Calculated properties

| Formula | System | Method | Remark | Mean electrostatic potential at layer 2's atoms minus layer 1's (from the bottom) [mV] | Mean electrostatic potential at layer 3's atoms minus layer 2's (from the bottom) [mV] |
|---|---|---|---|---|---|
| 3-layer H-MoTe2 slab in the AbA/BaB/AbA configuration | stacking notation starts at the bottom, capitals mark anions | rev-vdW-DF2 | not checked against measurements | 9.6 | -9.6 |
| a stack of α-In2Se3-type In2S3 (fourfold side down), α-In2Se3-type In2S3 (fourfold side up) and α-In2Se3-type In2S3 (fourfold side down) (bottom to top) in AbBcA BcAaB AbBcA stacking | sites lettered from the bottom, anions in capitals | optB86b-vdW | not checked against measurements | 5.4 | -16.4 |